DFT results

optB86b-vdW run on antiparallel bilayer of GaSe-type AlS on H-MoTe2 midway between AbA BaaB and AbA CbbC stacking, stacking sequence read from the bottom up, capital letters denote anions, lattice-matched by strain (remark: not checked against measurements; sensitive to the choice of valence shells) finished: energy relative to AbA BaaB stacking = 19.07 meV per unit cell, interlayer gap Δz between the interfacial atomic planes = 3.482 angstrom
r2SCAN+rVV10 run on bilayer of GaSe-type Ga2SSe (Se-Ga-Ga-S from the bottom) on H-MoTe2 midway between AbA BaaB and AbA CbbC stacking, stacking sequence read from the bottom up, capital letters denote anions, lattice-matched by strain (remark: not checked against measurements) finished: energy relative to AbA BaaB stacking = 20.52 meV per unit cell, interlayer gap Δz between the interfacial atomic planes = 3.585 angstrom, electrostatic potential difference (vacuum above minus vacuum below) = -167.8 mV